Formula, Symmetry, Case, Functional, Density of states within about 0.4 eV of the Fermi level [states/eV per atom]
cubic Ru₉Zn₇Sb₈ (ruthenium zinc antimonide), "Fm3̄m, cubic", -, r2SCAN+SOC, 0.609
tetragonal CaZrIr₄Si₄ (calcium zirconium iridium silicide), "P4/mmm, tetragonal", "Pt(Ir) center, on 1 of 12 sublattice sites", r2SCAN, 0.284